Calculated properties

Ti3Pt (Pm-3n), point defect Re_{Ti}, 1 in 24 / r2SCAN meta-GGA / a 5.013 Å / average nearest-neighbor distance at the 14-coordinate dopant site 2.894 Å / change in average atomic volume -0.582 %